Computed values

Crystal	Case	Theory	Remark	Lowest principal value of the defect elastic dipole, q = -1, Fermi energy at the valence-band maximum (expansion positive) [eV]	Median eigenvalue of Pij for q = -1 and EF = Ev (positive = lattice expansion) [eV]	Largest eigenvalue of the defect force-dipole tensor at charge -1, with the Fermi level at the valence band edge (positive when the defect expands the lattice) [eV]
4H-SiC	Ga on the Si site (GaSi), lowest-energy configuration for each charge state	DFT-r2SCAN	not checked against measurements	4.8	4.8	8.9